| Crystal | Space group | Theory | ΔHf [eV/atom] |
|---|---|---|---|
| In7Ga8Al16CrO48 | C2 | r2SCAN | -2.54 |
| Ag2InAlSe4 | I-4 | r2SCAN+rVV10 | -0.60 |